Calculated properties

Task: estimate the harmonic transition-state theory on rev-vdW-DF2 result for *MoCl4 + *B → *MoCl3 + *BCl on Mo(110) (remark: this method missed its lab check on barriers; further bonds break past the saddle).
Answer: log10 of the forward reaction rate per site in s⁻¹ at unit coverages and 200 °C 2.7, log10 of the forward reaction rate per site in s⁻¹ at unit coverages and 300 °C 4.5, log10 of the forward reaction rate per site in s⁻¹ at unit coverages and 400 °C 5.8 and log10(k_rev/s⁻¹) at 300 °C, per site at unit coverages 11.9